Simulation summary

Task: estimate the r2SCAN+rVV10 result for S2BrCl (P1, #1).
Answer: cell volume per atom 29.6 A^3/atom

Task: estimate the r2SCAN meta-GGA result for NiAl8 (I4/mmm).
Answer: C11 147 GPa, C12 89.9 GPa, C13 77.8 GPa, C33 166 GPa, C44 44.4 GPa and C66 50.4 GPa

Task: estimate the r2SCAN meta-GGA result for TiFeCo2 (P4/mmm, #123).
Answer: L* 79, a* value 1, b* (CIELAB color) -1 and chroma (C*_ab) 1

Q: What does r2SCAN meta-GGA give for Hf2Ni2Sb (P4/mbm, #127)?
A: The resistivity–mean free path product along the worst axis is 36.2 ×10⁻¹⁶ Ω m².

Task: estimate the r2SCAN meta-GGA result for alpha-Cd3TeO6.
Answer: mean atoms-in-molecules (AIM) basin volume for Cd 14.1 Å^3, mean atoms-in-molecules (AIM) basin volume for Te 8.5 Å^3 and mean atoms-in-molecules (AIM) basin volume for O 12.5 Å^3

Q: What does r2SCAN meta-GGA give for CaSc4Ag5 (P4/mmm, #123)?
A: The shear modulus is 30.5 GPa, the elastic modulus is 80.7 GPa, the Poisson ratio is 0.32, the ρ is 6.06 g cm⁻³, the bulk modulus of elasticity is 75.1 GPa and the A^U is 0.28.

Q: What does r2SCAN meta-GGA give for Mg5Pd2Zn5 (Immm)?
A: The incompressibility is 75 GPa.

Q: What does r2SCAN meta-GGA give for YMg4Cu (Cmmm, #65) (remark: metallic, and in good metals electrons carry most of the heat)?
A: The Wiedemann–Franz electronic thermal conductivity at 300 K is 28 W m⁻¹ K⁻¹, the ratio of bulk modulus to shear modulus is 1.98, the longitudinal sound velocity v_L is 5.14 km/s, the transverse wave speed c_T is 2.83 km/s, the Debye velocity is 3.15 km/s, the Θ_D is 334 K and the minimum lattice contribution to the thermal conductivity is 0.76 W m⁻¹ K⁻¹.